BaNi2Al9 (No. 191)
functional: r2SCAN
net magnetic moment μ: 0.00 μB per atom